We ran r²SCAN on neutral C_i in tetragonal HfZr4Ag (P4/mmm) (calculated in a cell of 24 atoms) and found that its density of states within about 0.4 eV of the Fermi level is 0.929 states/eV per atom. We ran MS2 on cubic ZrNbW4 (F-43m) and found that its density of states within about 0.4 eV of the Fermi level is 0.584 states/eV per atom. We ran r²SCAN on Cd_Zr (6-fold site) in Zr3AlC2 MAX phase (on 1 of 18 sublattice sites) and found that its density of states within about 0.4 eV of the Fermi level is 0.294 states/eV per atom. When neutral Ag_Cu in triclinic AgCuS6 (P-1) (calculated in a cell of 32 atoms) is calculated with HSE12s, the density of states within about 0.4 eV of the Fermi level is 0.245 states/eV per atom. When tetragonal Co4Ga3Al (P4/mmm) is calculated with LDA, the density of states within about 0.4 eV of the Fermi level is 0.602 states/eV per atom. When Ta_V in triclinic VMo2S4 (P-1) (on 1 of 4 sublattice sites) is calculated with GGA-PBEsol (remark: doubtful: the cells may differ in a second way, such as a distortion that only some of them made, so their differences needn't come from the stated change), the density of states within about 0.4 eV of the Fermi level is 0.519 states/eV per atom. We ran MVS on Cd3PbSSeTe2 (Fmmm) and found that its density of states within about 0.4 eV of the Fermi level is 0.117 states/eV per atom. When hexagonal Y3IrCu2Al3 (P-62m) is calculated with SCAN, the density of states within about 0.4 eV of the Fermi level is 0.797 states/eV per atom. We ran GGA-PBEsol on orthorhombic ScRh6Ga5 (Cmmm) and found that its density of states within about 0.4 eV of the Fermi level is 0.365 states/eV per atom, its shear modulus (Hill average) is 76.60 GPa, its Young's modulus (Hill average) is 204.2 GPa, its Poisson's ratio (Hill average) is 0.333, its longitudinal speed of sound in a polycrystal is 5.485 km/s and its transverse speed of sound in a polycrystal is 2.746 km/s. When Ta_Nb (5-fold site) in orthorhombic Hf2Nb2CN2 (Imm2) (25% Ta-doped) is calculated with r²SCAN, the density of states within about 0.4 eV of the Fermi level is 0.383 states/eV per atom. When neutral Cu_i in rhombohedral Zn3InFeO6 (R3m) (calculated in a cell of 33 atoms) is calculated with HSE06 (remark: not the ground state), the density of states within about 0.4 eV of the Fermi level is 0.040 states/eV per atom, the spin polarisation near the Fermi level is -36.79 %, the net spin moment of the cell is 10.22 μB and the largest spin moment on one atom is 3.757 μB. When Bi_Sb in trigonal La6RhSb2 (P31m) (on 1 of 6 sublattice sites) is calculated with HSE06, the density of states within about 0.4 eV of the Fermi level is 0.946 states/eV per atom. When neutral H_i in orthorhombic Sc6PtCu5 (Cmmm) (calculated in a cell of 36 atoms) is calculated with GGA-PBEsol, the density of states within about 0.4 eV of the Fermi level is 0.738 states/eV per atom. We ran r²SCAN on Co substituting for Fe (site 2 of 2) in ScBiFe2O6 (R3) (7.14% Co) and found that its density of states within about 0.4 eV of the Fermi level is 0.034 states/eV per atom, its spin polarisation near the Fermi level is -41.95 %, its net spin moment of the cell is 65 μB and its largest spin moment on one atom is 3.888 μB. When neutral Mg_Se (5-fold site) in rhombohedral Ba3MgLa3Se8 (R-3m) (calculated in a cell of 30 atoms) is calculated with GGA-PBEsol, the density of states within about 0.4 eV of the Fermi level is 0.351 states/eV per atom. We ran GGA-PBEsol on cubic Nb6RhNi (Pm-3) and found that its density of states within about 0.4 eV of the Fermi level is 0.971 states/eV per atom. We ran MS1 on monoclinic Ta3VFe4P4 (Pm) and found that its density of states within about 0.4 eV of the Fermi level is 0.418 states/eV per atom. When neutral Fe_Si in tetragonal ScFe4Si2 (P4_2/mnm) (calculated in a cell of 28 atoms) is calculated with GGA-PBEsol, the density of states within about 0.4 eV of the Fermi level is 0.931 states/eV per atom, the spin polarisation near the Fermi level is -3.05 %, the net spin moment of the cell is 14.51 μB and the largest spin moment on one atom is 1.084 μB. When monoclinic SnHf2MoS8 (C2/m) is calculated with GGA-PBEsol, the density of states within about 0.4 eV of the Fermi level is 0.387 states/eV per atom. When a neutral N interstitial in Ta2Nb2VN5 (P-6m2) (40-atom cell) is calculated with r2SCAN+D3(BJ)-ATM, the density of states within about 0.4 eV of the Fermi level is 0.145 states/eV per atom. We ran HSE12 on tetragonal Ca2Pd4PAs3 (P-4m2) and found that its density of states within about 0.4 eV of the Fermi level is 0.348 states/eV per atom. We ran r2SCAN+SOC on neutral V_Ir (site 1 of 3) in orthorhombic Ir5AuZn6 (Immm) (calculated in a cell of 24 atoms) and found that its density of states within about 0.4 eV of the Fermi level is 0.522 states/eV per atom. We ran r2SCAN+SOC on monoclinic Pd5Ag2 (C2/c) and found that its density of states within about 0.4 eV of the Fermi level is 1.223 states/eV per atom. When Sn substituting for Hf in Hf3N (P6322) (1 in 18) is calculated with r²SCAN, the density of states within about 0.4 eV of the Fermi level is 0.460 states/eV per atom. When SrIrSi3 (Fmm2) is calculated with GGA-PBEsol, the density of states within about 0.4 eV of the Fermi level is 0.373 states/eV per atom. When hexagonal barium ruthenium trioxide (BaRuO3) (P6_3mc) is calculated with vdW-DF3-opt2, the density of states within about 0.4 eV of the Fermi level is 0.597 states/eV per atom. We ran GGA-PBEsol on Cd_Al (site 2 of 2) in D022 niobium trialuminide (I4/mmm) (on 1 of 27 sublattice sites) and found that its density of states within about 0.4 eV of the Fermi level is 0.224 states/eV per atom. We ran GGA-PBEsol on Mg_In in rhombohedral Ag6InAl (R-3) (on 1 of 4 sublattice sites) and found that its density of states within about 0.4 eV of the Fermi level is 0.274 states/eV per atom. We ran r2SCAN+SOC on Ag_Ir in fcc iridium (Fm-3m) (6.25% Ag-doped) and found that its density of states within about 0.4 eV of the Fermi level is 0.922 states/eV per atom. When rhombohedral Sc8Sn3GeSe4 (R-3m) is calculated with r2SCAN-L, the density of states within about 0.4 eV of the Fermi level is 0.385 states/eV per atom. When neutral Co_Sc in trigonal ScCoP (P31m) (calculated in a cell of 27 atoms) is calculated with rMS-RPBEl, the density of states within about 0.4 eV of the Fermi level is 0.351 states/eV per atom, the spin polarisation near the Fermi level is -25.33 %, the net spin moment of the cell is 12.64 μB and the largest spin moment on one atom is 1.718 μB. We ran SOGGA11 on Ag_Au in orthorhombic La2Au (Pnma) (on 1 of 8 sublattice sites) and found that its density of states within about 0.4 eV of the Fermi level is 1.003 states/eV per atom.